First-principles data

compound  symmetry  theory  result
tetragonal NiTiP2  P4/nmm  DFT (r2SCAN)  plasma energy ħω_p 3.24 eV; √⟨v_F²⟩ 4.62 ×10⁵ m/s; product of resistivity and mean free path 22.9 ×10⁻¹⁶ Ω m²; ħω_p,min 2.18 eV; highest plasma frequency ωp in any direction 3.65 eV; best-axis ρλ 18.6 ×10⁻¹⁶ Ω m²
trigonal Ir2RuCo2  P-3m1  DFT (r2SCAN)  plasma energy ħω_p 6.23 eV; √⟨v_F²⟩ 4.85 ×10⁵ m/s; product of resistivity and mean free path 6.68 ×10⁻¹⁶ Ω m²; ħω_p,min 3.23 eV; highest plasma frequency ωp in any direction 7.28 eV; best-axis ρλ 5.01 ×10⁻¹⁶ Ω m²
orthorhombic Y2AsO  Pmmn  DFT (r2SCAN)  plasma energy ħω_p 2.23 eV; √⟨v_F²⟩ 3.50 ×10⁵ m/s; product of resistivity and mean free path 36.4 ×10⁻¹⁶ Ω m²; ħω_p,min 0.26 eV; highest plasma frequency ωp in any direction 3.25 eV; best-axis ρλ 16.8 ×10⁻¹⁶ Ω m²
orthorhombic PdNi5Fe6  Cmmm  DFT (r2SCAN)  plasma energy ħω_p 6.39 eV; √⟨v_F²⟩ 5.55 ×10⁵ m/s; product of resistivity and mean free path 8.38 ×10⁻¹⁶ Ω m²; ħω_p,min 6.14 eV; highest plasma frequency ωp in any direction 6.64 eV; best-axis ρλ 7.63 ×10⁻¹⁶ Ω m²
orthorhombic In5Zn3Ca2  Ibam  DFT (r2SCAN)  plasma energy ħω_p 4.78 eV; √⟨v_F²⟩ 8.60 ×10⁵ m/s; product of resistivity and mean free path 19.9 ×10⁻¹⁶ Ω m²; ħω_p,min 3.44 eV; highest plasma frequency ωp in any direction 5.44 eV; best-axis ρλ 16.0 ×10⁻¹⁶ Ω m²
trigonal Zn2Cu2Ba3P4  P-3m1  DFT (r2SCAN)  plasma energy ħω_p 0.68 eV; √⟨v_F²⟩ 2.47 ×10⁵ m/s; product of resistivity and mean free path 285 ×10⁻¹⁶ Ω m²; ħω_p,min 0.37 eV; highest plasma frequency ωp in any direction 0.79 eV; best-axis ρλ 221 ×10⁻¹⁶ Ω m²
orthorhombic AuPd5Ti6  Cmmm  DFT (r2SCAN)  plasma energy ħω_p 4.77 eV; √⟨v_F²⟩ 4.15 ×10⁵ m/s; product of resistivity and mean free path 9.49 ×10⁻¹⁶ Ω m²; ħω_p,min 4.43 eV; highest plasma frequency ωp in any direction 5.33 eV; best-axis ρλ 7.93 ×10⁻¹⁶ Ω m²
trigonal Pd2MgLaSi2  P-3m1  DFT (r2SCAN)  plasma energy ħω_p 5.14 eV; √⟨v_F²⟩ 6.28 ×10⁵ m/s; product of resistivity and mean free path 12.0 ×10⁻¹⁶ Ω m²; ħω_p,min 4.06 eV; highest plasma frequency ωp in any direction 5.60 eV; best-axis ρλ 10.3 ×10⁻¹⁶ Ω m²
orthorhombic ZnRu5Sc6  Immm  DFT (r2SCAN)  plasma energy ħω_p 4.70 eV; √⟨v_F²⟩ 5.31 ×10⁵ m/s; product of resistivity and mean free path 12.7 ×10⁻¹⁶ Ω m²; ħω_p,min 4.67 eV; highest plasma frequency ωp in any direction 4.73 eV; best-axis ρλ 12.2 ×10⁻¹⁶ Ω m²
hexagonal GaInPd2  P63/mmc  DFT (r2SCAN)  plasma energy ħω_p 6.02 eV; √⟨v_F²⟩ 9.62 ×10⁵ m/s; product of resistivity and mean free path 13.4 ×10⁻¹⁶ Ω m²; ħω_p,min 4.24 eV; highest plasma frequency ωp in any direction 6.73 eV; best-axis ρλ 10.8 ×10⁻¹⁶ Ω m²
cubic Zn2AgTi  Fm-3m  DFT (r2SCAN)  plasma energy ħω_p 2.77 eV; √⟨v_F²⟩ 3.42 ×10⁵ m/s; product of resistivity and mean free path 23.9 ×10⁻¹⁶ Ω m²
orthorhombic In3Zn8Sr3  Immm  DFT (r2SCAN)  plasma energy ħω_p 4.26 eV; √⟨v_F²⟩ 6.14 ×10⁵ m/s; product of resistivity and mean free path 18.0 ×10⁻¹⁶ Ω m²; ħω_p,min 3.70 eV; highest plasma frequency ωp in any direction 5.07 eV; best-axis ρλ 12.7 ×10⁻¹⁶ Ω m²